First-principles data

| Formula | Symmetry | System | Method | Result | measured |
|---|---|---|---|---|---|
| Cd3Se2Te | Cmc21 | - | PBEsol | cell parameter a 4.401 Å; unit-cell parameter b 22.86 Å; lattice constant c 7.187 Å; volumetric mass density 5.721 g cm⁻³; avg. NN distance rNN 2.665 Å; shortest Cd–X distance (X in the first shell) 2.633 Å | - |
| sodium thioantimonate(III) (Na3SbS3) | R3c | 4 GPa | PBEsol | cell parameter a 11.32 Å; lattice constant c 7.525 Å; volumetric mass density 3.426 g cm⁻³; avg. NN distance rNN 2.590 Å; shortest Sb–X distance (X in the first shell) 2.465 Å; longest Sb bond length in the first coordination shell 2.465 Å | - |
| GeBiSbTe4 | C2/m | -1% (010) biaxial strain | r2SCAN | cell parameter a 26.46 Å; unit-cell parameter b 4.342 Å; lattice constant c 7.450 Å; volumetric mass density 7.127 g cm⁻³; avg. NN distance rNN 2.994 Å; shortest Ge–X distance (X in the first shell) 2.924 Å | - |
| La4Y2O9 | C2/m | 5 GPa | PBEsol | cell parameter a 13.30 Å; unit-cell parameter b 3.796 Å; lattice constant c 8.766 Å; volumetric mass density 6.724 g cm⁻³; avg. NN distance rNN 2.297 Å; shortest La–X distance (X in the first shell) 2.307 Å | - |
| hexagonal GST147 | - | +1.5% (0001) biaxial strain | rev-vdW-DF2 | cell parameter a 4.367 Å; lattice constant c 23.27 Å; volumetric mass density 6.275 g cm⁻³; avg. NN distance rNN 3.049 Å; shortest Sb–X distance (X in the first shell) 3.039 Å; longest Sb bond length in the first coordination shell 3.204 Å | unstrained GeSb4Te7 (hexagonal, P-3m1): a = 4.21, c = 23.65 Å; unstrained GeSb4Te7 (trigonal, P-3m1): density = 6.503 g/cm³ (calculated from lattice parameters) |
| Ge3Si5 | Cm | -1.5% (100) biaxial strain | r2SCAN | cell parameter a 14.29 Å; unit-cell parameter b 3.844 Å; lattice constant c 6.295 Å; volumetric mass density 3.467 g cm⁻³; avg. NN distance rNN 2.347 Å; shortest Si–X distance (X in the first shell) 2.301 Å | - |
| indium(III) phosphate (InPO4) | Pnma | uniaxial strain ε = +1.2% along [010] | r2SCAN | cell parameter a 8.896 Å; unit-cell parameter b 7.010 Å; lattice constant c 4.814 Å; volumetric mass density 4.641 g cm⁻³; avg. NN distance rNN 1.621 Å; shortest In–X distance (X in the first shell) 2.059 Å | unstrained InPO4 (orthorhombic, Cmcm): density = 4.91 g/cm³ (calculated from lattice parameters) |
| Ti2CN | R-3m | +1.5% uniaxial strain along [1-100] | PBE | cell parameter a 3.065 Å; lattice constant c 14.86 Å; volumetric mass density 5.064 g cm⁻³; avg. NN distance rNN 2.145 Å; shortest N–X distance (X in the first shell) 2.152 Å; longest N bond length in the first coordination shell 2.175 Å | - |
| Nb2Mo3 | C2/m | uniaxial strain ε = +1% along [100] | r2SCAN | cell parameter a 13.33 Å; unit-cell parameter b 4.501 Å; lattice constant c 2.780 Å; volumetric mass density 9.535 g cm⁻³; avg. NN distance rNN 2.755 Å; shortest Mo–X distance (X in the first shell) 2.737 Å | - |
| Sn2SSe | R-3m | - | PBE | cell parameter a 4.211 Å; lattice constant c 20.62 Å; volumetric mass density 5.483 g cm⁻³; avg. NN distance rNN 2.957 Å | - |
| CoNi3Si8 | C2/m | +2% (100) biaxial strain | PBEsol | cell parameter a 12.43 Å; unit-cell parameter b 3.869 Å; lattice constant c 6.677 Å; volumetric mass density 4.834 g cm⁻³; avg. NN distance rNN 2.312 Å; shortest Ni–X distance (X in the first shell) 2.301 Å | - |
| 1T-tin(IV) selenide | - | +2.4% (0001) biaxial strain | PBE+D3(BJ) | cell parameter a 3.927 Å; lattice constant c 5.816 Å; volumetric mass density 5.916 g cm⁻³; avg. NN distance rNN 2.753 Å; shortest Sn–X distance (X in the first shell) 2.753 Å; longest Sn bond length in the first coordination shell 2.753 Å | unstrained SnSe2 (CdI2 type (C6), P-3m1): a = 3.811 Å; unstrained SnSe2 (trigonal, P-3m1): density = 6.01 g/cm³ |